* chalcopyrite cadmium silicon arsenide in I$\bar{4}$2d: r²SCAN+D4 volume per atom 23.7 A^3/atom
* Nb$_2$MnCo$_3$ in P6$_3$/mmc: r²SCAN net magnetic moment μ 0.00 Bohr magnetons per atom